First-principles data

According to HSE, Ca2MgO3 [#164] has a computed smallest valence-to-conduction band separation at the same k-point of 6.04 eV. At the r²SCAN level, Mg7N6Si [#72] shows a minimum directional electron effective mass of 0.26 m_e, an electron effective mass in the heaviest direction of 0.30 m_e, an energy of the next band above the CBM at the same k-point, relative to the CBM of 1.83 eV, a smallest splitting between the lowest and next conduction bands near the conduction band minimum of 1.69 eV, an energy separation between the CBM and the opposite-spin conduction band edge of 0.00 eV and a minimum eigenvalue of the hole effective-mass tensor of 0.96 m_e.